First-principles data

Calculations on the ligand transfer F* + Si(CH3)3(NMe2) → NMe2* + SiF(CH3)3, which hands NMe2 to a top Sc atom (originally bonded to 5 F) on ScF3(100) (5-fold-coordinated site) (1.62 nm² supercell) with r2SCAN+rVV10 yield a N-Sc separation at the saddle point (bond formed in the reaction) of 2.10 Å, a Si-F separation at the saddle point (bond formed in the reaction) of 1.83 Å, an interatomic Si-N distance in the activated complex (bond cleaved by the reaction) of 2.74 Å and a lower bound on the imaginary-mode wavenumber of the transition state of 131 cm-1.